Calculated properties

| formula | space group | system | theory | remark | result |
|---|---|---|---|---|---|
| TaNb5V2C4 | Pm | - | HSE06 | - | DOS near EF (about ±0.4 eV) 0.293 states/eV per atom |
| Sr3BSbO3 | P63/mmc | Bi substituting for Sb, 1 in 6 | sX-LDA | - | calculated largest eigenvalue gap in the neighborhood of the Fermi level 2.450 eV; calculated electronic gap between occupied and empty levels 2.450 eV |
| La3SbO7 | Cmcm | neutral La vacancy (7-fold site), 44-atom cell, from the pure elements | PBEsol | - | ΔEf 13.76 eV |
| Ca3Al2Si2 | Immm | - | r2SCAN | - | DOS near EF (about ±0.2 eV) 0.252 states/eV per atom |
| YFe4Sn6 | I-42m | - | PBEsol | - | volume per atom 18.5 Å³ per atom |
| D022 HfGa3 | I4/mmm | - | r2SCAN | - | DOS near EF (about ±0.4 eV) 0.253 states/eV per atom |
| MgRh2In | P4/mmm | neutral indium antisite on the rhodium site (In_Rh), 32 atoms per supercell, pure elements as reference | rev-vdW-DF2 | doubtful: it includes the strain energy of another functional's geometry | ΔEf 1.37 eV |
| Ti2Ag | I4/mmm | Y substituting for Ag, 1 in 9 | optPBE-vdW | - | DOS near EF (about ±0.4 eV) 0.996 states/eV per atom |
| LaCe3Co2Ni2N2 | Fmmm | - | PBEsol | - | ρ 7.968 g/cc; mean nearest-neighbour distance 2.295 Å; lattice constant a 7.111 Å; lattice parameter b 9.700 Å; lattice parameter c 9.940 Å; La–neighbour distance averaged over the 2 closest atoms 2.565 Å |
| Ga2AlP3 | P-4m2 | neutral vacancy on the gallium sublattice (V_Ga) (site 2 of 3), 48 atoms per supercell, pure elements as reference | r2SCAN+D3(BJ)-ATM | - | ΔEf 4.98 eV |
| Si3GeSn2 | P3m1 | As substituting for Sn (site 1 of 4), 1 in 12 | r2SCAN+SOC | - | DOS near EF (about ±0.4 eV) 0.178 states/eV per atom |
| NbMoS3Se | P1 | substitutional chlorine on the selenium site (Cl_Se), 1 out of 6 | rVV10 | - | DOS near EF (about ±0.4 eV) 0.519 states/eV per atom |